With r2SCAN+rVV10 with independent particles and HSE06's gap, we obtain for monoclinic BaSb₂S₄ in C2/m, No. 12 an electronic permittivity by independent particles of 9.73, a spread of the onset of absorption between polarisations of 0.71 eV, a limiting solar efficiency of a film 500 nm thick of 16.8 % and an absorption coefficient at 589 nm of 11.13 per μm.
Calculations on trigonal BiSI (bismuth sulfide iodide) in P3m1, No. 156 with r2SCAN+rVV10 with independent particles and r2SCAN+rVV10's gap yield an electronic permittivity by independent particles of 9.61 and a spread of the onset of absorption between polarisations of 0.00 eV.
Calculations on Si4OCl4 in Amm2 with an independent-particle absorption spectrum (r2SCAN+D4, shifted to HSE06's gap) yield an electronic permittivity by independent particles of 3.87, a long-wave birefringence by independent particles of 0.267, a long-wave refractive index by independent particles of 1.97 and a calculated height of the onset of absorption above the band gap of 0.44 eV.
Experiment gives CdAs2 (I4122) an electronic permittivity of 10 (high-frequency reflectivity). Calculations on orthorhombic CdAs₂ (cadmium diarsenide) in Pna2₁, No. 33 with r2SCAN+D4 with independent particles and r2SCAN+D4's gap yield an electronic permittivity by independent particles of 10.97 and a spread of the onset of absorption between polarisations of 0.32 eV.
Calculations on W2O5Cl2 in C2/m with an independent-particle absorption spectrum (r2SCAN+D4, shifted to HSE06's gap) yield an electronic permittivity by independent particles of 5.22, a long-wave birefringence by independent particles of 0.356, a long-wave refractive index by independent particles of 2.29 and a calculated height of the onset of absorption above the band gap of 0.07 eV.
With r2SCAN with independent particles and rev-vdW-DF2's gap, we obtain for trigonal InGa₃SeS₃ in P3m1, No. 156 an electronic permittivity by independent particles of 7.87 and a spread of the onset of absorption between polarisations of 1.19 eV.
With an independent-particle absorption spectrum (r2SCAN+rVV10, shifted to HSE06's gap), we obtain for tetragonal Hg₂Ti₂O(PO₄)₂ in I4/m, No. 87 an electronic permittivity by independent particles of 5.14, a long-wave birefringence by independent particles of 0.731, a long-wave refractive index by independent particles of 2.27, a spread of the onset of absorption between polarisations of 0.01 eV and a calculated height of the onset of absorption above the band gap of 0.05 eV.
Calculations on double perovskite LiSr₂ReO₆ in I4/m, No. 87 with r2SCAN with independent particles and HSE06's gap yield an electronic permittivity by independent particles of 4.93, a Abbe number of 13.1, a spread of the onset of absorption between polarisations of 0.05 eV, a limiting solar efficiency of a film 500 nm thick of 1.0 % and an absorption coefficient at 589 nm of 0.00 per μm.
With r2SCAN+rVV10 with independent particles and HSE06's gap, we obtain for orthorhombic SnBrCl in Pnma, No. 62 an electronic permittivity by independent particles of 5.49, a Abbe number of 14.4, a spread of the onset of absorption between polarisations of 0.30 eV, a limiting solar efficiency of a film 500 nm thick of 0.2 % and an absorption coefficient at 589 nm of 0.00 per μm.
With r2SCAN+rVV10 with independent particles and HSE06's gap, we obtain for orthorhombic antiperovskite Ca₃PN an electronic permittivity by independent particles of 6.37, a spread of the onset of absorption between polarisations of 0.10 eV and an absorption coefficient at 589 nm of 0.25 per μm.
Calculations on orthorhombic BaNb₆O₁₆ in Amm2, No. 38 with r2SCAN with independent particles and HSE06's gap yield an electronic permittivity by independent particles of 5.28, a Abbe number of 17.2, a spread of the onset of absorption between polarisations of 0.17 eV, a limiting solar efficiency of a film 500 nm thick of 0.2 % and an absorption coefficient at 589 nm of 0.00 per μm.
Calculations on orthorhombic LiMg₂TcN₄ in Pmn2₁, No. 31 with r2SCAN with independent particles and HSE06's gap yield an electronic permittivity by independent particles of 5.81, a Abbe number of 10.0, a spread of the onset of absorption between polarisations of 0.00 eV, a limiting solar efficiency of a film 500 nm thick of 2.4 % and an absorption coefficient at 589 nm of 0.00 per μm.
Calculations on monoclinic CaAsS₃ in P2₁/c, No. 14 with r2SCAN with independent particles and HSE06's gap yield an electronic permittivity by independent particles of 5.71, a Abbe number of 12.5, a spread of the onset of absorption between polarisations of 0.10 eV, a limiting solar efficiency of a film 500 nm thick of 2.0 % and an absorption coefficient at 589 nm of 0.00 per μm.
With r2SCAN with independent particles and HSE06's gap, we obtain for monoclinic Ba₈Ti₃SiS₁₆ in Pm, No. 6 an electronic permittivity by independent particles of 4.91, a Abbe number of 13.7, a spread of the onset of absorption between polarisations of 0.30 eV and an absorption coefficient at 589 nm of 0.00 per μm.
Calculations on monoclinic TeSe₅ in P2, No. 3 with r2SCAN with independent particles and optB86b-vdW's gap yield an electronic permittivity by independent particles of 25.17 and a spread of the onset of absorption between polarisations of 0.34 eV.
With an independent-particle absorption spectrum (r2SCAN+rVV10, shifted to HSE06's gap), we obtain for rhombohedral LiScSe₂ in R3̄m, No. 166 an electronic permittivity by independent particles of 6.81, a spread of the onset of absorption between polarisations of 0.19 eV and a calculated height of the onset of absorption above the band gap of 1.03 eV.
With an independent-particle absorption spectrum (r2SCAN, shifted to HSE06's gap), we obtain for Cs3Au3Sb2 in R-3m an electronic permittivity by independent particles of 7.62, a spread of the onset of absorption between polarisations of 0.02 eV and a calculated height of the onset of absorption above the band gap of 0.08 eV.
Calculations on tetragonal LiAlCl₄ (lithium aluminum chloride) in I4̄, No. 82 (gap: HSE06, wavelength: 589, thickness: 500) with r2SCAN+rVV10 with independent particles and HSE06's gap yield an electronic permittivity by independent particles of 2.63.
With r2SCAN+rVV10 with independent particles and HSE06's gap, we obtain for Cs2PtCl4F in P4/mmm an electronic permittivity by independent particles of 3.23, a limiting solar efficiency of a film 500 nm thick of 5.2 % and an absorption coefficient at 589 nm of 0.00 per μm.
Calculations on rhombohedral CaHgO₂ in R3̄m, No. 166 with an independent-particle absorption spectrum (r2SCAN+rVV10, shifted to HSE06's gap) yield an electronic permittivity by independent particles of 4.06, a Abbe number of 23.3, a spread of the onset of absorption between polarisations of 0.00 eV and a calculated height of the onset of absorption above the band gap of 0.66 eV.
When AlP (F-43m) is measured, the electronic permittivity is 7.4 (cubic) and the refractive index is 3 (zincblende, at 500 nm). Calculations on zinc-blende aluminium phosphide in F4̄3m, No. 216 with an independent-particle absorption spectrum (r2SCAN, shifted to HSE06's gap) yield an electronic permittivity by independent particles of 7.36, a long-wave birefringence by independent particles of 0.000, a long-wave refractive index by independent particles of 2.71, a spread of the onset of absorption between polarisations of 0.00 eV and a calculated height of the onset of absorption above the band gap of 1.92 eV.
Calculations on antifluorite dipotassium oxide with r2SCAN with independent particles and HSE06's gap yield an electronic permittivity by independent particles of 2.87, a Abbe number of 16.2, a spread of the onset of absorption between polarisations of 0.00 eV, a limiting solar efficiency of a film 500 nm thick of 0.5 % and an absorption coefficient at 589 nm of 0.00 per μm.
Calculations on orthorhombic Al₃AsSe₂S in Amm2, No. 38 with r2SCAN+rVV10 with independent particles and HSE06's gap yield an electronic permittivity by independent particles of 5.80, a Abbe number of 16.0, a spread of the onset of absorption between polarisations of 0.25 eV, a limiting solar efficiency of a film 500 nm thick of 1.3 % and an absorption coefficient at 589 nm of 0.00 per μm.
Calculations on NbOBr2 in C2 with r2SCAN+rVV10 with independent particles and HSE06's gap yield an electronic permittivity by independent particles of 5.64, a limiting solar efficiency of a film 500 nm thick of 12.2 % and an absorption coefficient at 589 nm of 0.99 per μm.